Task: estimate the OFR2 result for ScTa$_5$ [Cmmm] (same cell size and shape as ScMo$_5$).
Answer: density of states N(E) averaged over approximately E$_F$ ± 0.2 eV 1.379 states/eV per atom

Task: estimate the HSE result for Ta2VMo3 [P4/mmm].
Answer: density of states N(E) averaged over approximately E$_F$ ± 0.2 eV 0.644 states/eV per atom

Q: What does r²SCAN give for PtIn$_2$ [Fm-3m] (uniaxial strain ∥ [110]: +2.25%, transverse dimensions constant)?
A: The density of states N(E) averaged over approximately E$_F$ ± 0.2 eV is 0.370 states/eV per atom, the ⟨v$_F$⟩ is 11.67 10⁵ m/s, the strain energy is 5.305 meV atom⁻¹ and the uniaxial tensile stress (negative in compression) is 3.312 GPa.

Task: estimate the HSE result for HfTaSi$_2$C$_4$ [P3m1].
Answer: density of states N(E) averaged over approximately E$_F$ ± 0.2 eV 0.334 states/eV per atom, Voigt–Reuss–Hill shear modulus 65.92 GPa, E$_{Hill}$ 177.9 GPa, C11 331.7 GPa, C12 123.1 GPa and C13 120.3 GPa

Task: estimate the MS2 result for Sc2SiGe [Amm2] (+3.38% shear strain between [010] and [001]).
Answer: density of states N(E) averaged over approximately E$_F$ ± 0.2 eV 0.482 states/eV per atom and ⟨v$_F$⟩ 4.675 10⁵ m/s

Q: What does SCAN give for Ca$_2$PtPd [P4/mmm]?
A: The density of states N(E) averaged over approximately E$_F$ ± 0.2 eV is 0.254 states/eV per atom and the ⟨v$_F$⟩ is 7.373 10⁵ m/s.

Task: estimate the HSE12s result for Mo3Rh2Pt [P4/mmm] (on the lattice of V3Rh2Pt).
Answer: density of states N(E) averaged over approximately E$_F$ ± 0.2 eV 0.341 states/eV per atom

Q: What does r²SCAN give for PdSnBi$_2$ [Cmmm] (same cell size and shape as PdSnSb$_2$)?
A: The density of states N(E) averaged over approximately E$_F$ ± 0.2 eV is 0.520 states/eV per atom.

Q: What does GGA-PBEsol give for ReSi [P2$_1$3]?
A: The density of states N(E) averaged over approximately E$_F$ ± 0.2 eV is 0.644 states/eV per atom.

Q: What does LDA give for PbSi$_4$C [Imm2] (uniaxial strain ∥ [010]: -3.6%, transverse dimensions constant)?
A: The density of states N(E) averaged over approximately E$_F$ ± 0.2 eV is 0.275 states/eV per atom and the uniaxial tensile stress (negative in compression) is -6.608 GPa.

Task: estimate the GGA-PBEsol result for PbSn [R-3m] (uniaxial strain ∥ [1-100]: -3%, transverse dimensions constant).
Answer: density of states N(E) averaged over approximately E$_F$ ± 0.2 eV 0.177 states/eV per atom, strain energy 6.028 meV atom⁻¹ and uniaxial tensile stress (negative in compression) -1.747 GPa

Q: What does r²SCAN give for CdPb$_2$Sn$_2$Te$_5$ [Imm2] (same cell size and shape as MgPb$_2$Sn$_2$Te$_5$)?
A: The density of states N(E) averaged over approximately E$_F$ ± 0.2 eV is 0.055 states/eV per atom.

Task: estimate the SOGGA result for Pd$_3$Cu [P6$_3$/mmc].
Answer: density of states N(E) averaged over approximately E$_F$ ± 0.2 eV 1.068 states/eV per atom, Voigt–Reuss–Hill shear modulus 56.31 GPa, E$_{Hill}$ 154.6 GPa, C11 298.7 GPa, C12 177.5 GPa and C13 138.0 GPa

Task: estimate the r2SCAN-L result for TiPdGe [P-62m] ((0001) plane strained biaxially by +2.4%).
Answer: density of states N(E) averaged over approximately E$_F$ ± 0.2 eV 0.404 states/eV per atom, strain energy 9.962 meV atom⁻¹ and half-trace of the in-plane stress tensor (compression negative) 3.592 GPa

Task: estimate the r²SCAN result for LaCuGaAl2 [Imm2] (on the lattice of LaPdGaAl2).
Answer: density of states N(E) averaged over approximately E$_F$ ± 0.2 eV 0.282 states/eV per atom, direction-averaged ω$_p$ 4.393 eV and product of resistivity and electron mean free path, averaged over directions 18.98 10⁻¹⁶ Ω m²

Task: estimate the vdW-DF-cx result for HfNbMo3 [R3m] (on the lattice of TaNbMo3).
Answer: density of states N(E) averaged over approximately E$_F$ ± 0.2 eV 0.677 states/eV per atom

Q: What does r2SCAN+SOC give for TiNbCu3Al [Amm2]?
A: The density of states N(E) averaged over approximately E$_F$ ± 0.2 eV is 0.731 states/eV per atom.

Q: What does r²SCAN give for YScCTe [P-3m1] (on the lattice of YScCSe)?
A: The density of states N(E) averaged over approximately E$_F$ ± 0.2 eV is 0.124 states/eV per atom.

Task: estimate the HSE12+SOC result for MgScRh$_4$ [F-43m] (same cell size and shape as MgLaRh$_4$).
Answer: density of states N(E) averaged over approximately E$_F$ ± 0.2 eV 0.601 states/eV per atom

Q: What does r²SCAN give for Sr2Pd [I4/mmm] (remark: doubtful)?
A: The density of states N(E) averaged over approximately E$_F$ ± 0.2 eV is 0.571 states/eV per atom and the ⟨v$_F$⟩ is 4.206 10⁵ m/s.

Q: What does GGA-PBEsol give for CaCd2GeSi [I4mm] (on the lattice of CaAg2GeSi)?
A: The density of states N(E) averaged over approximately E$_F$ ± 0.2 eV is 0.393 states/eV per atom, the direction-averaged ω$_p$ is 4.743 eV, the ab-plane unscreened plasma frequency is 4.563 eV, the intraband plasma frequency ω$_p$ (E ∥ c) is 5.083 eV, the product of resistivity and electron mean free path, averaged over directions is 14.88 10⁻¹⁶ Ω m² and the ρλ figure of merit for basal-plane transport is 17.98 10⁻¹⁶ Ω m².

Task: estimate the GGA-PBEsol result for HfTi$_2$Cu$_3$ [P-3m1].
Answer: density of states N(E) averaged over approximately E$_F$ ± 0.2 eV 0.929 states/eV per atom, spin polarisation near the Fermi level 14.88 %, Voigt–Reuss–Hill shear modulus 32.78 GPa, E$_{Hill}$ 91.22 GPa, C11 190.8 GPa and C12 102.5 GPa

Task: estimate the AM05 result for W$_6$PtAl [Pm-3].
Answer: density of states N(E) averaged over approximately E$_F$ ± 0.2 eV 0.413 states/eV per atom

Task: estimate the MS2 result for BaRhGe$_3$ [I4mm].
Answer: density of states N(E) averaged over approximately E$_F$ ± 0.2 eV 0.375 states/eV per atom